Crystal & Space group & Theory & Remark & Result \\
\hline
Ba$_{2}$CrTaO$_{6}$ & P6$_{3}$/mmc, no. 194 & r2SCAN+U shifted to the HSE06 gap & - & direct optical absorption onset E$_{onset}$ at 1 μm⁻¹ 4.04 eV; calculated onset–gap separation (E$_{onset}$ − E$_{gap}$) 0.16 eV; direct optical absorption onset E$_{onset}$ at 10 μm⁻¹ 4.27 eV; direct absorption coefficient at 589 nm 0.00 per μm; ideal solar conversion efficiency of a 0.5 micron thick PV cell without phonon-assisted absorption 0.0 % \\
CaMnI4 & C2/m & r2SCAN+U+rVV10 & - & magnitude of the Mn quadrupole coupling constant 4.23 MHz; maximum manganese nuclear quadrupole resonance (NQR) frequency 1.15 MHz \\
hexagonal close-packed Y & - & DFT (r2SCAN) & - & Y local moment 0.41 μ_B \\
LiMgBr$_{3}$ & C2/m, no. 12 & r2SCAN+rVV10 & - & shortest Mg–Br distance 2.65 Å; shortest Li–Br distance 2.66 Å \\
Ti$_{2}$W$_{2}$Rh & I4/mmm, no. 139 & DFT (r2SCAN) & - & calculated band gap in the presence of spin-orbit coupling 0.00 eV \\
Cu$_{2}$Zn$_{3}$ & Imma, no. 74 & DFT (r2SCAN) & - & ε″ (interband, 3 eV) 9.8; ε″ (interband, 5 eV) 4.8 \\
YCu2Si2 & I4/mmm & DFT (r2SCAN) & metallic, and in good metals electrons carry most of the heat & κ$_{el}$ at 300 K from the Wiedemann–Franz relation 74 W m-1 K-1; B/G 1.57; longitudinal wave velocity 6.31 km/s; shear wave velocity 3.70 km/s; Debye velocity 4.11 km/s; Debye temperature 490 K; minimal lattice thermal conductivity (k$_{min}$) 1.2 W m-1 K-1 \\
Y$_{3}$WO$_{7}$ & Cmcm, no. 63 & r2SCAN+U & - & mean atoms-in-molecules (AIM) charge on Y 2.26 e; mean atoms-in-molecules (AIM) charge on W 2.90 e; mean atoms-in-molecules (AIM) charge on O -1.38 e \\
Rb3BiO3 & P213 & DFT (r2SCAN) & - & r2SCAN gap without SOC 3.62 eV \\
CaTa$_{2}$Ir$_{2}$ & I4/mmm, no. 139 & DFT (r2SCAN) & - & ε″ (interband, 3 eV) 12; ε″ (interband, 5 eV) 11 \\
K$_{2}$RhAgH$_{6}$ & P-3m1, no. 164 & DFT (r2SCAN) & - & ΔE(VB1–VB2) 0.00 eV \\
FeScF$_{6}$ & R-3, no. 148 & r2SCAN+U & - & modulus of rigidity 29.7 GPa; tensile modulus 55.2 GPa; Poisson ratio (ν) -0.07; mass per unit volume 3.18 g cm⁻³; B 11.1 GPa; A^U 4.5 \\